{"compound": "alpha-quartz silica", "space_group": "No. 154", "system": "defect pair of a substitutional B impurity at the Si site and a substitutional S impurity at the O site, charge state 0, C1 symmetry", "method": "RPBE at r2SCAN's lattice", "average distance between the defect B atom and 3 neighboring O atoms [angstrom]": 1.414}